{"formula": "Ga2AlAs3", "sg": "R3, #146", "case": "substitutional zinc impurity at the aluminum site (site 2 of 2), site fraction 1/4", "xc": "r2SCAN+D3(BJ)-ATM", "substitution energy [eV]": 1.20}
{"formula": "Sn2Si2Ge3", "sg": "Cm", "case": "Ga substituting for Sn (site 2 of 4), 1 in 12", "xc": "r2SCAN+D3(BJ)", "calculated gap between filled and empty levels [eV]": 0.000}
{"formula": "Ir2CoPt", "sg": "P4mm, #99", "case": "substitutional palladium impurity at the cobalt site, site fraction 1/8", "xc": "SevenNet-l3i5 (machine-learned potential)", "substitution energy [eV]": 0.42}
{"formula": "YAsS", "sg": "Pnma", "xc": "LDA", "remark": "doubtful: it includes the strain energy of another functional's geometry", "formation energy [eV/atom]": -1.78}